DFT results

crystal; space group; functional; theoretical band gap [eV]
Cd2InPO2; I4/mmm; r²SCAN; 0.0